| Compound | Space group | Case | Theory | Remark | Result |
|---|---|---|---|---|---|
| amorphous InGaZnO_x (In/Ga/Zn molar ratio 2/1/2) | - | Ga atom (with a share of the trapped electrons; neighbours O at 1.92, 1.94 and 2.01 Å; nearest metal Zn at 2.49 Å; 1.58 Å from the defect) at an O vacancy (charge 0; the missing O was bonded to 2 In, 1 Ga and 1 Zn; nearest metals Zn at 1.5 Å, Ga at 1.6 Å, In at 2.7 Å, In at 2.7 Å and Zn at 3.2 Å) | LAK on r2SCAN geometries | such values missed their lab check; a learned potential made the glass | ⁷¹Ga quadrupole coupling constant (C_Q) -16.1 MHz; asymmetry parameter η of the electric field gradient tensor 0.56 |
| outward O diffusion at Pt(111) | - | initial state: most stable site 2.15–4.3 Å deep, final state: most stable subsurface site down to 2.15 Å, moving atom: the most weakly adsorbed of 7 O per cell (14.8 nm⁻²), others remain adsorbed | RPBE on rescaled rev-vdW-DF2 geometries | not checked against measurements; metastable, as a structure with a displaced host atom lies lower; the saddle leads to a state with a displaced host atom; not the effective barrier, as the route passes a lower minimum that would trap the atom | saddle-point energy relative to the initial site, ZPE not included 0.48 eV |
| 4H-silicon carbide | - | complex formed by B on the C site and Cl on the C site, 4H polytype, charge +1, spin 1/2, on the hexagonal site of C and the quasi-cubic site of C, about Cs symmetry, nucleus: C with 4 Si at 1.88 Å, 4.36 Å from the atom with the most spin | r2SCAN on HSE06 geometries | - | net spin within the atom's Voronoi cell 0.018 electrons |
| amorphous In2O3 | - | O atom (bonded to 4 In; 3.07 Å from the defect) at an O vacancy (charge 0; the missing O was bonded to 4 In; nearest metals In at 2.0 Å, In at 2.1 Å, In at 2.3 Å, In at 2.8 Å and In at 3.4 Å) | DFT-r2SCAN | such values missed their lab check; a learned potential made the glass; the structure isn't a minimum in HSE06; it may ionize in a larger cell | ¹⁷O NMR quadrupolar coupling parameter C_Q 1.94 MHz; asymmetry parameter η of the electric field gradient tensor 0.69 |
| aqueous cleavage of the Ti-N bond of Ti(OH)3-NHTi(OH)3 (a cluster model of the oxidised surface of a nitride of Ti) by oxalic acid | - | 3 extra explicit H2O, [etchant] = 1 M, incoming ligand coordinates to the metal first | PBE0-D3(BJ)/SMD//B3LYP-D4 | this method missed its lab check; the change with temperature is unreliable; the metal has fewer neighbors than in many solids, so may react far more easily than its film; the metal may hold too few waters; ωB97M-V's barriers on metals are below measured ones; forms with a further bridge, which can be much lower, were left out | base-10 logarithm of the per-bond Eyring rate in s⁻¹ at 80 °C and an etchant concentration of 1 mol L⁻¹ 8.2 |
| Cl-adsorbed Si(111) (θ = 15.6 Cl/nm², clean starting surface: 2×2 with adatoms and rest atoms) | - | removal of one surface atom as SiCl3(g), surface unit cell of 1.53 nm² | RPBE//r2SCAN+rVV10 | not checked against measurements; a rebuilt layer, which a real surface needn't reach; an upper bound | removal energy at the easiest site found, with any ligands taken from the surface 0.93 eV |
| alpha-aluminum oxide | R-3c | Ge on the Al site, total magnetic moment 1 μB for q = -2 and 0 μB for q = -3 | DFT-HSE06 | one charge is never the lowest (negative U); such energies were too low in their lab check | vertical electron photoionization energy of the defect in charge state -3 2.00 eV; vertical emission energy for radiative hole capture at charge state -3 6.12 eV |
| adsorbate-free Mo(110) | - | surface Mo atom (bonded to 10 Mo, and to N of the adsorbate; 0.4 Å above the adsorbate-free surface's top heavy atom; one of 2 alike) beside intact adsorbed Mo(NtBu)2(NMe2)2, coverage 0.65 × 10¹⁴ cm⁻² | r2SCAN ΔSCF on r2SCAN+rVV10 geometries | its lab check passed, but had no case like this; at best metastable, as a reacted form is lower | binding energy of the Mo 3d5/2 photoemission line (zero at the Fermi level, calibrated using one measured line) 228.15 eV; Mo 3d5/2 binding energy shift relative to the substrate peak 0.26 eV; initial-state part of BE(Mo 3d5/2) − BE(substrate Mo 3d5/2) 0.35 eV; relaxation contribution to the Mo 3d5/2 chemical shift with respect to the substrate peak -0.09 eV |